Computed values

ZnMgSeS (P3m1), p-type conduction by r²SCAN + SOC -> maximum PF/τ at 300 K 5.8 ×10¹⁰ W/(m K² s), maximum PF/τ at 600 K 20 ×10¹⁰ W/(m K² s), maximum PF/τ at 900 K 38 ×10¹⁰ W/(m K² s)
FeB-type thorium monosilicide by r²SCAN -> ωp (E ∥ a) 2.5 eV, b-axis plasma energy 2.8 eV, c-axis plasma frequency 3.2 eV
zinc titanium nitride (ZnTiN2) (P3m1) by r²SCAN -> ΔE_hull 44 meV/atom, cohesive energy Ec 4.95 eV atom⁻¹, calculated density 5.54 g/cm3
silver monofluoride (AgF) (P6_3/mmc) by r²SCAN + SOC (remark: The undoped crystal's own electrons and holes change the coefficient by 10 μV/K or more up to 10¹⁹ per cm³ at 300 K, up to 10²⁰ at 600 K and up to 10²¹ at 900 K, and the second set's often at heavier doping and lower temperature too. Those values, of which some even have their sign reversed, hang on the gap, and on giving electrons and holes the same relaxation time. r2SCAN usually makes a gap too narrow. HSE06 gives these bands a gap of 1.43 eV) -> 300 K thermoelectric power (TEP) without doping -158 uV/K, 600 K thermoelectric power (TEP) without doping -100 uV/K, 900 K thermoelectric power (TEP) without doping -87 uV/K